DFT results

With DFT-r2SCAN, we obtain for MnWSc (space group Imma) a states at the Fermi level of 0.78 per eV per atom. Calculations on Sc4Ge2C (space group I4/mmm) with DFT-r2SCAN yield a states at the Fermi level of 0.080 per eV per atom.